First-principles data

DFT-PBE predicts that In₂GaAlO₆ (P-6m2, hexagonal) (-1.5% biaxial strain in the (11-20) plane) has an E(ε) − E(0) of 4.483 meV per atom and a mean biaxial stress (tension positive) of -4.014 GPa.
PET-OMat-S (machine-learned potential) gives Ba2TiOF6 (Cc) (+1.5% uniaxial strain along [010]) an E(ε) − E(0) of 0.623 meV per atom and a σ (uniaxial, tension positive) of 0.809 GPa.
MACE-MPA-0 (machine-learned potential) predicts that a sheet of B₂PN (-3% biaxial strain in its plane) (remark: doubtful: it relaxed to a cell whose proportions differ from the given one's by over 8%) has an E(ε) − E(0) of 35.98 meV per atom and an average in-plane stress (tensile positive) of -5.879 N/m.
DFT-r2SCAN predicts that WSiGe (P3₂12, trigonal) (-1.5% uniaxial strain along [0001]) has an E(ε) − E(0) of 3.251 meV per atom and a σ (uniaxial, tension positive) of -5.002 GPa.